{"compound": "SnPb2Si3Ge6", "space_group": "P31m", "method": "MACE-MPA-0+D3(BJ) (machine-learned potential)", "remark": "without LO-TO splitting", "ω_max(Γ) [1/cm]": 318}
{"compound": "Heusler LuCu2In", "system": "(110) surface, 9.3 Å film", "method": "PBE+D3", "remark": "doubtful: it includes the strain energy of another functional's geometry", "surface energy σ [J/m²]": 1.71}
{"compound": "zinc telluride", "space_group": "F-43m", "method": "SCAN", "calculated largest gap near E_F [eV]": 1.558, "calculated energy separation between the highest filled and lowest empty states [eV]": 1.558, "measured": "band gap = 2.26 eV (bulk)"}
{"compound": "Hf1 Si1 V2", "space_group": "Fm-3m", "system": "(110) surface, 8.6 Å film", "method": "MACE-MPA-0 (machine-learned potential)", "surface energy σ [J/m²]": 1.78}
{"compound": "In3AlGa2As3Sb3", "space_group": "P31m", "method": "PET-OMat-S (machine-learned potential)", "K_0 [GPa]": 43}
{"compound": "3R-tungsten(IV) sulfide", "space_group": "R3m", "system": "freestanding sheet, 2 layers", "method": "r2SCAN+rVV10", "remark": "doubtful", "m_e* [m_e]": 0.63}
{"compound": "Li1 S6 Ti3", "space_group": "P-3m1", "system": "Pb_{Ti} (site 2 of 2), 1 in 9", "method": "PBE+D3(BJ)", "energy of substitution [eV]": 4.96}
{"compound": "As1 Ge1 Se1", "system": "neutral Se_{Ge} (site 1 of 2) in a sheet, 24-atom cell", "method": "HSE06@PBE", "remark": "doubtful", "electron affinity (EA) [eV]": 3.94}